Calculations on TlGaF4 (I4/mcm) with HSE yield a theoretical band gap of 5.34 eV. With r2SCAN+U, we obtain for TiNb$_2$O$_3$ (Imma, #74) a net magnetic moment of 0.00 μB/atom.